DFT (r2SCAN) gives GaAl2BN4 (space group No. 4) a calculated lowest direct bandgap of 3.12 eV.

hybrid DFT (HSE06) predicts that Hf2N2S (space group Immm) has a calculated lowest direct bandgap of 3.20 eV, a mass density of 8.34 g/cm^3 and an energy above the convex hull of competing phases of 42 meV/atom.

hybrid DFT (HSE06) predicts that Ba5Ta4O15 (space group No. 164) has a calculated lowest direct bandgap of 4.67 eV, a mass density of 7.96 g/cm^3 and an energy above the convex hull of competing phases of -22 meV/atom.

r2SCAN+U gives KLiTiF5 (space group No. 129) a calculated lowest direct bandgap of 2.32 eV.

hybrid DFT (HSE06) predicts that ZnScGaZrN4 (space group P3m1) has a calculated lowest direct bandgap of 3.08 eV and a calculated band gap including spin-orbit coupling of 2.22 eV.

hybrid DFT (HSE06) predicts that RbNbO3 (space group No. 160) has a calculated lowest direct bandgap of 4.85 eV.

r2SCANh predicts that Na2HfS3 (space group C2/c) has a calculated lowest direct bandgap of 3.33 eV, a mass density of 4.29 g/cm^3 and an energy above the convex hull of competing phases of -193 meV/atom.

DFT (r2SCAN) predicts that Be2AlPN4 (space group Pnma) has a calculated lowest direct bandgap of 5.95 eV.

HSEsol predicts that CsNa5Te3 (space group No. 136) has a calculated lowest direct bandgap of 2.30 eV, a calculated band gap including spin-orbit coupling of 2.07 eV, a mass density of 3.15 g/cm^3 and an energy above the convex hull of competing phases of 99 meV/atom.

DFT (r2SCAN) predicts that GaHf3N5 (space group P21/m) has a calculated lowest direct bandgap of 1.39 eV.

hybrid DFT (HSE06) gives ZnWN2 (space group R3m) a calculated lowest direct bandgap of 2.82 eV.

hybrid DFT (HSE06) gives BiFeO3 (space group Pm) a calculated lowest direct bandgap of 3.50 eV, a mass density of 7.62 g/cm^3 and an energy above the convex hull of competing phases of 15 meV/atom. Experiment gives BiFeO3 (rhombohedral R3c) a density of 8.33 g/cm³ (powder, X-ray density, XRD Rietveld).